Computed values

We ran r²SCAN on LiGa(PO4)F (P-1, No. 2) and found that its DOS effective mass m_d* of the conduction band is 0.52 m_0, its effective DOS N_c (T = 300 K) is 9.5e+18 cm^-3, its splitting between the lowest and second-lowest conduction bands is 2.38 eV, its effective mass of holes is 4.3 m_0, its m*_DOS,h is 6.3 m_0 and its 300 K effective density of valence-band states N_V is 3.9e+20 cm^-3.
When Ru2ZrSn (P4/mmm, No. 123) is calculated with r²SCAN, the Bader partial charge averaged over Ru sites is -0.99 e, the Bader partial charge averaged over Zr sites is 1.63 e and the Bader partial charge averaged over Sn sites is 0.35 e.
We ran r²SCAN on Ag5Au12Al2 (Immm, No. 71) and found that its density of states at the Fermi level with spin-orbit coupling is 0.28 per eV per atom.
We ran r2SCAN shifted to the HSE06 gap + spin-orbit coupling on LiBiSnTe3 (P3m1, No. 156) and found that its real part of the refractive index at 589 nm with the electric field perpendicular to c is 4.38 and its refractive index along the c axis at 589 nm is 5.03.
When Ac3Cu2CoO9 (P-3m1, No. 164) is calculated with r2SCAN+U, the electronic DOS at the Fermi energy is 0.053 per eV per atom.
When ScPd7Sb2 (I4/mmm, No. 139) is calculated with r²SCAN, the cell volume per atom is 17.8 Å3/atom.
We ran r²SCAN on BaLa2Ag3 (P4/mmm, No. 123) and found that its Ba-site V_zz is -5.99 ×10²¹ V/m², its asymmetry parameter of the electric field gradient at Ba is 0.00, its magnitude of the Ba quadrupole coupling constant is 34.2 MHz, its frequency of the uppermost Ba NQR line is 17.1 MHz, its La-site V_zz is 3.78 ×10²¹ V/m² and its asymmetry parameter of the electric field gradient at La is 0.00.
We ran r²SCAN on Cs3NaZn2Sn2 (Pm, No. 6) and found that its valence-band hole effective mass at an angle of 7° to c is 1.3 m_0, its hole effective mass along b is 1.6 m_0 and its hole effective mass at 7° from the normal to the bc plane is 2.6 m_0.